Simulation summary

The etch step (*O)3SiF + H2O(g) → (*O)2SiF(OH) + *OH (H2O breaking the Si-O back bond) on amorphous SiO₂ surface bearing 1.4 free OH groups per square nanometer (Si site with initial bond lengths Si-F 1.58 Å and Si-O 1.63, 1.63, 1.65 Å, breaking the 1.65 Å bond, 1.45 nm² cell) was studied in HSE06-D3(BJ)//r2SCAN+rVV10 (remark: r2SCAN+rVV10 missed its lab check on barriers; a higher saddle may lie on the way; one patch of a glass that a learned potential made; one site of one small amorphous model; the barrier may be largely the molecule's release from another site; the surface is metastable, as it has a lower form), where its reaction barrier measured from the adsorbed initial state equals 1.37 eV, its transition-state energy relative to the separated reactants equals 0.52 eV and its reverse activation energy equals 2.35 eV.